{"formula": "MgPtP", "sg": "No. 26", "case": "substitutional C on the P site (site 1 of 2), 1 out of 8", "xc": "r2SCAN meta-GGA", "lattice parameter along the a axis [Å]": 3.873, "lattice parameter b [Å]": 8.195, "lattice constant c [Å]": 6.230, "avg. dopant–NN distance (3 neighbors) [Å]": 2.206, "atomic volume change ΔΩ/Ω0 [%]": -3.223}
{"formula": "VFe2Sn3", "sg": "Cmmm", "xc": "r2SCAN meta-GGA", "lattice parameter along the a axis [Å]": 5.309, "lattice parameter b [Å]": 9.664, "lattice constant c [Å]": 4.489, "mass per unit volume [g/cm^3]": 7.480, "mean nearest-neighbor separation [Å]": 2.683, "mean interatomic distance between tin and its 6 nearest neighbouring atoms [Å]": 2.735}
{"formula": "KNa2VSe4", "case": "slab cut parallel to the (100) plane, thickness ≈ 11 Å, indices referred to the ordered cell", "xc": "GGA-PBEsol", "lattice parameter along the a axis [Å]": 7.452, "lattice parameter b [Å]": 8.269, "mean nearest-neighbor separation [Å]": 2.540, "thickness t measured between outermost atomic centres [Å]": 10.31}
{"formula": "SrPd4Ag", "sg": "No. 216", "xc": "r2SCAN meta-GGA", "lattice parameter along the a axis [Å]": 7.619}
{"formula": "Ti6PtAu", "sg": "No. 200", "xc": "r2SCAN meta-GGA", "lattice parameter along the a axis [Å]": 5.053}
{"formula": "In7GaAs5Sb3", "sg": "No. 6", "case": "substitutional Ge on the As site (site 4 of 5), 1 out of 10", "xc": "r2SCAN meta-GGA", "lattice parameter along the a axis [Å]": 6.211, "lattice parameter b [Å]": 4.384, "lattice constant c [Å]": 17.68, "avg. dopant–NN distance (4 neighbors) [Å]": 2.569, "atomic volume change ΔΩ/Ω0 [%]": -0.108}
{"formula": "inverse spinel MgIn2O4", "sg": "No. 74", "case": "substitutional Cd on the In site (6-fold site), 1 out of 8", "xc": "r2SCAN meta-GGA", "lattice parameter along the a axis [Å]": 6.269, "lattice parameter b [Å]": 6.360, "lattice constant c [Å]": 8.845, "avg. dopant–NN distance (6 neighbors) [Å]": 2.226, "atomic volume change ΔΩ/Ω0 [%]": 0.490}
{"formula": "Y3Ir2In4", "sg": "P-6", "case": "Au substituting for Ir (next to 3 In and 6 Y), 16.7% Au", "xc": "r2SCAN meta-GGA", "remark": "doubtful: the k-mesh, or the interpolation on it, may be too coarse", "lattice parameter along the a axis [Å]": 7.725, "lattice constant c [Å]": 3.965}
{"formula": "Ba3SrNb2O9", "sg": "No. 164", "case": "substitutional H on the O site (6-fold site), 1 out of 18", "xc": "r2SCAN meta-GGA", "lattice parameter along the a axis [Å]": 5.994, "lattice constant c [Å]": 7.506, "avg. dopant–NN distance (2 neighbors) [Å]": 2.231, "atomic volume change ΔΩ/Ω0 [%]": -0.592}
{"formula": "Pt3Al", "sg": "No. 127", "case": "substitutional In on the Al site, 1 out of 8", "xc": "GGA-PBEsol", "lattice parameter along the a axis [Å]": 5.491, "lattice constant c [Å]": 7.813, "atomic volume change ΔΩ/Ω0 [%]": 1.115}
{"formula": "WTiMo2Te8", "sg": "No. 187", "case": "substitutional P on the Te site (site 1 of 4), 1 out of 24", "xc": "r2SCAN+rVV10", "lattice parameter along the a axis [Å]": 3.582, "lattice constant c [Å]": 27.93, "avg. dopant–NN distance (3 neighbors) [Å]": 2.396, "atomic volume change ΔΩ/Ω0 [%]": -1.328}
{"formula": "MnFe3Co4Ni8", "sg": "No. 25", "case": "substitutional Cu on the Ni site (site 1 of 8), 6.25% Cu doping", "xc": "GGA-PBEsol", "lattice parameter along the a axis [Å]": 3.483, "lattice parameter b [Å]": 3.529, "lattice constant c [Å]": 13.89, "avg. dopant–NN distance (12 neighbors) [Å]": 2.491, "atomic volume change ΔΩ/Ω0 [%]": 0.234}
{"formula": "Ca5Ag", "sg": "No. 12", "xc": "r2SCAN meta-GGA", "lattice parameter along the a axis [Å]": 13.24, "lattice parameter b [Å]": 3.832, "lattice constant c [Å]": 9.517}
{"formula": "BaMgBiF", "sg": "P4/nmm", "case": "Fe substituting for Mg, 1 in 8", "xc": "r2SCAN meta-GGA", "lattice parameter along the a axis [Å]": 4.657, "lattice constant c [Å]": 9.840, "avg. dopant–NN distance (8 neighbors) [Å]": 3.064, "atomic volume change ΔΩ/Ω0 [%]": -0.909}
{"formula": "Ga3AlP3As", "sg": "No. 25", "xc": "HSE06 hybrid DFT", "lattice parameter along the a axis [Å]": 3.904, "lattice parameter b [Å]": 3.904, "lattice constant c [Å]": 22.07, "mass per unit volume [g/cm^3]": 3.989, "mean nearest-neighbor separation [Å]": 2.386, "shortest interatomic contact [Å]": 2.375}
{"formula": "ordered In0.5Al0.5Sb", "sg": "No. 6", "case": "substitutional Ga on the In site (site 3 of 3), 1 out of 12", "xc": "r2SCAN meta-GGA", "lattice parameter along the a axis [Å]": 7.766, "lattice parameter b [Å]": 4.484, "lattice constant c [Å]": 10.98, "avg. dopant–NN distance (4 neighbors) [Å]": 2.679, "atomic volume change ΔΩ/Ω0 [%]": -0.798}